Calculated properties

* ZrMo2C2 (R-3m): DFT-r2SCAN D<sub>calc</sub> 8.10 g cm⁻³, energy above the convex hull of competing phases 80 meV atom⁻¹, cohesion energy 6.84 eV atom⁻¹, Fermi-level density of states 0.52 per eV per atom
* W<sub>8</sub>TaInSe<sub>6</sub>S<sub>12</sub> (P6<sub>3</sub>/mmc): r²SCAN+rVV10 D<sub>calc</sub> 7.02 g cm⁻³, energy above the convex hull of competing phases 38 meV atom⁻¹, cohesion energy 5.49 eV atom⁻¹
* Os<sub>10</sub>Ta<sub>3</sub>Hf<sub>2</sub>Sc<sub>5</sub> (R-3m): DFT-r2SCAN D<sub>calc</sub> 15.40 g cm⁻³, energy above the convex hull of competing phases -1 meV atom⁻¹, cohesion energy 7.52 eV atom⁻¹, Fermi-level density of states 0.22 per eV per atom
* Sn<sub>3</sub>Si (I-42d): DFT-r2SCAN D<sub>calc</sub> 5.15 g cm⁻³, energy above the convex hull of competing phases 89 meV atom⁻¹
* La2WO6 (P212121): r²SCAN+U D<sub>calc</sub> 6.69 g cm⁻³, energy above the convex hull of competing phases 20 meV atom⁻¹
* CuPd<sub>2</sub> (P-3m1): DFT-r2SCAN D<sub>calc</sub> 11.00 g cm⁻³, energy above the convex hull of competing phases 24 meV atom⁻¹, cohesion energy 4.09 eV atom⁻¹, Fermi-level density of states 1.09 per eV per atom
* GaCaLiN<sub>2</sub> (P2<sub>1</sub>/c): DFT-r2SCAN D<sub>calc</sub> 4.09 g cm⁻³, cohesion energy 4.07 eV atom⁻¹; vs observed: GaCaLiN2 (monoclinic): density = 4.042 g/cm³ (173 K, calculated from X-ray cell)
* Nb<sub>3</sub>InO<sub>8</sub> (Cmcm): DFT-r2SCAN D<sub>calc</sub> 4.65 g cm⁻³, energy above the convex hull of competing phases 42 meV atom⁻¹, cohesion energy 6.33 eV atom⁻¹
* TaNi4Pb (P4/nmm): DFT-r2SCAN D<sub>calc</sub> 11.28 g cm⁻³, cohesion energy 5.09 eV atom⁻¹, Fermi-level density of states 0.337 per eV per atom
* ZnS (P42/mnm): r²SCAN+rVV10 D<sub>calc</sub> 3.98 g cm⁻³, energy above the convex hull of competing phases 59 meV atom⁻¹, cohesion energy 3.29 eV atom⁻¹; vs observed: ZnS (phase not stated): density = 4.1 g/cm³ (Ag-activated, small amount), cohesive energy = 145 kcal/mol (thermochemical cycle)
* Cd2HfO4 (P4122): DFT-r2SCAN D<sub>calc</sub> 7.85 g cm⁻³, energy above the convex hull of competing phases 37 meV atom⁻¹, cohesion energy 5.15 eV atom⁻¹
* Re<sub>2</sub>W<sub>2</sub>Ta<sub>4</sub>O<sub>23</sub> (R32): r²SCAN+rVV10 D<sub>calc</sub> 7.08 g cm⁻³, cohesion energy 6.69 eV atom⁻¹
* B14As3P11 (P-4m2): r²SCAN+rVV10 D<sub>calc</sub> 3.53 g cm⁻³, energy above the convex hull of competing phases 15 meV atom⁻¹, cohesion energy 5.27 eV atom⁻¹
* OsW<sub>5</sub>NbTa<sub>2</sub> (C2/m): DFT-r2SCAN D<sub>calc</sub> 17.69 g cm⁻³, energy above the convex hull of competing phases 26 meV atom⁻¹, cohesion energy 7.97 eV atom⁻¹, Fermi-level density of states 0.40 per eV per atom
* MgSi8As10 (C2/m): r²SCAN+rVV10 D<sub>calc</sub> 4.05 g cm⁻³, energy above the convex hull of competing phases 118 meV atom⁻¹, cohesion energy 3.79 eV atom⁻¹
* SmCeN<sub>2</sub> (I4<sub>1</sub>/amd): DFT-r2SCAN D<sub>calc</sub> 8.16 g cm⁻³, energy above the convex hull of competing phases 0 meV atom⁻¹, Fermi-level density of states 0.56 per eV per atom
* WSc<sub>2</sub>Si<sub>2</sub> (P4/mbm): DFT-r2SCAN D<sub>calc</sub> 6.43 g cm⁻³, energy above the convex hull of competing phases 84 meV atom⁻¹, cohesion energy 5.68 eV atom⁻¹, Fermi-level density of states 0.49 per eV per atom
* Nb<sub>2</sub>CSe<sub>2</sub> (P-3m1): r²SCAN+rVV10 D<sub>calc</sub> 6.80 g cm⁻³, cohesion energy 6.26 eV atom⁻¹, Fermi-level density of states 0.194 per eV per atom
* BiY<sub>3</sub>O<sub>6</sub> (Ia-3): DFT-r2SCAN D<sub>calc</sub> 6.14 g cm⁻³, energy above the convex hull of competing phases 40 meV atom⁻¹, cohesion energy 6.36 eV atom⁻¹
* AlHg<sub>2</sub>LiO<sub>4</sub> (P2/c): DFT-PBEsol D<sub>calc</sub> 7.36 g cm⁻³, energy above the convex hull of competing phases 97 meV atom⁻¹
* Ni<sub>2</sub>AcAs<sub>2</sub> (P4/nmm): DFT-r2SCAN D<sub>calc</sub> 9.12 g cm⁻³, energy above the convex hull of competing phases 26 meV atom⁻¹, cohesion energy 4.57 eV atom⁻¹, Fermi-level density of states 0.44 per eV per atom
* CdCuLiSiSe<sub>4</sub> (P2<sub>1</sub>/c): r²SCAN+rVV10 D<sub>calc</sub> 4.59 g cm⁻³, energy above the convex hull of competing phases 48 meV atom⁻¹, cohesion energy 3.50 eV atom⁻¹
* HgBe<sub>4</sub>Ta<sub>2</sub>Hf<sub>10</sub>Si<sub>8</sub>Te<sub>4</sub> (Cmmm): r²SCAN+rVV10 D<sub>calc</sub> 9.42 g cm⁻³, energy above the convex hull of competing phases 52 meV atom⁻¹, cohesion energy 5.85 eV atom⁻¹, Fermi-level density of states 0.29 per eV per atom
* CuRu<sub>3</sub>K<sub>2</sub>P<sub>4</sub> (P-4m2): DFT-r2SCAN D<sub>calc</sub> 4.68 g cm⁻³, energy above the convex hull of competing phases 51 meV atom⁻¹, cohesion energy 4.40 eV atom⁻¹, Fermi-level density of states 0.40 per eV per atom